Task: estimate the GGA-PBEsol result for a (1 0 0) slab of tetragonal YCuAsP in #129 (d_slab = 7.6 Å).
Answer: average nearest-neighbour interatomic distance 2.464 Å, slab thickness d between the centres of the outermost atoms 6.013 Å and shortest nearest-neighbor distance 2.215 Å

Task: estimate the GGA-PBE result for a (11-20) slab of hexagonal RuIr in #187 (d_slab = 9.6 Å).
Answer: average nearest-neighbour interatomic distance 2.609 Å, slab thickness d between the centres of the outermost atoms 7.940 Å and shortest nearest-neighbor distance 2.586 Å

Task: estimate the GGA-PBE result for a (1 1 0) slab of orthorhombic Ge2N2O in #44 (d_slab = 5.9 Å).
Answer: average nearest-neighbour interatomic distance 1.790 Å, slab thickness d between the centres of the outermost atoms 3.952 Å and shortest nearest-neighbor distance 1.756 Å

Q: What does GGA-PBEsol give for the (100) surface of C11b Cr2Al in I4/mmm (4.4 Å film) (remark: doubtful)?
A: The average nearest-neighbour interatomic distance is 2.339 Å, the slab thickness d between the centres of the outermost atoms is 3.606 Å and the shortest nearest-neighbor distance is 2.218 Å.

Q: What does r2SCAN meta-GGA give for a (1 1 0) slab of tetragonal YScInN3 in #107 (d_slab = 9.4 Å)?
A: The average nearest-neighbour interatomic distance is 2.247 Å, the slab thickness d between the centres of the outermost atoms is 7.208 Å and the shortest nearest-neighbor distance is 2.153 Å.

Task: estimate the PBE+D3(BJ) result for a sheet of rhombohedral InSe in #160 (2L).
Answer: average nearest-neighbour interatomic distance 2.656 Å, thickness between the outermost atoms 13.70 Å and mean spacing of neighbouring layers 8.325 Å

Q: What does GGA-PBEsol give for the (10-10) surface of ZrN in P63/mmc (11.0 Å film)?
A: The average nearest-neighbour interatomic distance is 2.238 Å, the slab thickness d between the centres of the outermost atoms is 9.484 Å and the shortest nearest-neighbor distance is 2.169 Å.

Q: What does GGA-PBE give for a (1 0 0) slab of monoclinic Zr2Ti2NbN5 in #12 (d_slab = 9.1 Å)?
A: The average nearest-neighbour interatomic distance is 2.078 Å, the slab thickness d between the centres of the outermost atoms is 7.781 Å and the shortest nearest-neighbor distance is 1.996 Å.

Task: estimate the rVV10 result for a sheet of hexagonal BN in #187 (3L).
Answer: average nearest-neighbour interatomic distance 1.453 Å, thickness between the outermost atoms 6.664 Å and mean spacing of neighbouring layers 3.332 Å

Task: estimate the GGA-PBEsol result for a (11-20) slab of rhombohedral Hg4CdSeTe4 in #160 (d_slab = 6.8 Å).
Answer: average nearest-neighbour interatomic distance 2.724 Å, slab thickness d between the centres of the outermost atoms 5.033 Å and shortest nearest-neighbor distance 2.601 Å

Task: estimate the GGA-PBEsol result for a (11-20) slab of hexagonal Ba2Ag2PBi in #187 (d_slab = 4.7 Å).
Answer: average nearest-neighbour interatomic distance 2.785 Å, slab thickness d between the centres of the outermost atoms 3.079 Å and shortest nearest-neighbor distance 2.443 Å

Q: What does GGA-PBE give for a (001) film of Sc2AlN3 (about 13 Å thick, with yttrium in place of the outermost scandium)?
A: The average nearest-neighbour interatomic distance is 2.105 Å, the thickness between the outermost atoms is 11.09 Å and the nearest-neighbor distance between a substituted site and the rest of the film is 2.224 Å.

Task: estimate the GGA-PBEsol result for the (111) surface of antifluorite Mg2Ge in Fm-3m (7.3 Å film).
Answer: average nearest-neighbour interatomic distance 2.719 Å, slab thickness d between the centres of the outermost atoms 5.144 Å and shortest nearest-neighbor distance 2.680 Å

Task: estimate the GGA-PBE result for a (11-20) slab of trigonal Pb2SnS2Te in #156 (d_slab = 6.5 Å).
Answer: average nearest-neighbour interatomic distance 2.710 Å, slab thickness d between the centres of the outermost atoms 4.566 Å and shortest nearest-neighbor distance 2.536 Å

Q: What does r2SCAN meta-GGA give for the (11-20) surface of MgZr in R-3m (10.6 Å film)?
A: The average nearest-neighbour interatomic distance is 2.985 Å, the slab thickness d between the centres of the outermost atoms is 9.223 Å and the shortest nearest-neighbor distance is 2.893 Å.

Task: estimate the GGA-PBEsol result for a (0 1 0) slab of orthorhombic IrPt in #59 (d_slab = 7.7 Å).
Answer: average nearest-neighbour interatomic distance 2.652 Å, slab thickness d between the centres of the outermost atoms 5.769 Å and shortest nearest-neighbor distance 2.613 Å

Task: estimate the GGA-PBE result for the (10-10) surface of InAlN2 in R-3m (5.4 Å film).
Answer: average nearest-neighbour interatomic distance 1.969 Å, slab thickness d between the centres of the outermost atoms 6.529 Å and shortest nearest-neighbor distance 1.802 Å

Task: estimate the DFT-LDA result for a (11-20) slab of CuPt-ordered InAs0.5Sb0.5 in #160 (d_slab = 6.6 Å).
Answer: average nearest-neighbour interatomic distance 2.648 Å, slab thickness d between the centres of the outermost atoms 5.127 Å and shortest nearest-neighbor distance 2.584 Å

Q: What does r2SCAN meta-GGA give for a (1 0 0) slab of orthorhombic CoPtGeSi in #31 (d_slab = 7.0 Å)?
A: The average nearest-neighbour interatomic distance is 2.292 Å, the slab thickness d between the centres of the outermost atoms is 5.453 Å and the shortest nearest-neighbor distance is 2.195 Å.

Task: estimate the GGA-PBEsol result for the (11-20) surface of In5P3As2 in R3m (8.4 Å film).
Answer: average nearest-neighbour interatomic distance 2.545 Å, slab thickness d between the centres of the outermost atoms 7.095 Å and shortest nearest-neighbor distance 2.514 Å

Task: estimate the GGA-PBEsol result for a (0 1 0) slab of orthorhombic Ni2Si (d_slab = 3.7 Å).
Answer: average nearest-neighbour interatomic distance 2.336 Å, slab thickness d between the centres of the outermost atoms 2.308 Å and shortest nearest-neighbor distance 2.288 Å

Task: estimate the GGA-PBEsol result for a (1 0 0) slab of tetragonal ordered Hf0.5Zr0.5O2 in #119 (d_slab = 8.0 Å).
Answer: average nearest-neighbour interatomic distance 1.989 Å, slab thickness d between the centres of the outermost atoms 6.237 Å and shortest nearest-neighbor distance 1.931 Å

Q: What does GGA-PBEsol give for a (11-20) slab of trigonal HfTa2O6 in #164 (d_slab = 3.6 Å)?
A: The average nearest-neighbour interatomic distance is 1.995 Å, the slab thickness d between the centres of the outermost atoms is 2.232 Å and the shortest nearest-neighbor distance is 1.973 Å.

Q: What does GGA-PBE give for a (110) film of VB (about 8 Å thick, with tantalum in place of the outermost vanadium)?
A: The average nearest-neighbour interatomic distance is 2.139 Å, the thickness between the outermost atoms is 6.302 Å and the nearest-neighbor distance between a substituted site and the rest of the film is 2.143 Å.

Q: What does GGA-PBEsol give for a (1 0 0) slab of orthorhombic TiW in #65 (d_slab = 6.3 Å)?
A: The average nearest-neighbour interatomic distance is 2.618 Å, the slab thickness d between the centres of the outermost atoms is 4.682 Å and the shortest nearest-neighbor distance is 2.594 Å.

Task: estimate the GGA-PBEsol result for a (11-20) slab of rhombohedral ordered Ga0.5Al0.5N in #160 (d_slab = 6.3 Å).
Answer: average nearest-neighbour interatomic distance 1.843 Å, slab thickness d between the centres of the outermost atoms 4.832 Å and shortest nearest-neighbor distance 1.794 Å

Task: estimate the GGA-PBEsol result for a (10-10) slab of trigonal MoCrC2 in #164 (d_slab = 7.3 Å) (remark: doubtful).
Answer: average nearest-neighbour interatomic distance 2.011 Å, slab thickness d between the centres of the outermost atoms 5.934 Å and shortest nearest-neighbor distance 1.939 Å

Task: estimate the GGA-PBEsol result for a (0001) film of Al2O3 (about 9 Å thick, with gallium in place of the outermost aluminum).
Answer: average nearest-neighbour interatomic distance 1.820 Å, thickness between the outermost atoms 6.888 Å and nearest-neighbor distance between a substituted site and the rest of the film 1.761 Å

Q: What does GGA-PBEsol give for a (11-20) slab of hexagonal MoP (d_slab = 9.6 Å)?
A: The average nearest-neighbour interatomic distance is 2.404 Å, the slab thickness d between the centres of the outermost atoms is 8.277 Å and the shortest nearest-neighbor distance is 2.356 Å.

Q: What does GGA-PBE give for the (100) surface of Co3Ag in I4/mmm (5.5 Å film)?
A: The average nearest-neighbour interatomic distance is 2.543 Å, the slab thickness d between the centres of the outermost atoms is 4.150 Å and the shortest nearest-neighbor distance is 2.497 Å.

Task: estimate the r2SCAN meta-GGA result for the (11-20) surface of LuF3 in P-3m1 (3.9 Å film).
Answer: average nearest-neighbour interatomic distance 2.143 Å, slab thickness d between the centres of the outermost atoms 2.674 Å and shortest nearest-neighbor distance 2.141 Å

Q: What does PBE+D3(BJ) give for a sheet of paraguanajuatite (Bi2Se3) (3L)?
A: The average nearest-neighbour interatomic distance is 2.902 Å, the thickness between the outermost atoms is 26.03 Å and the mean spacing of neighbouring layers is 9.512 Å.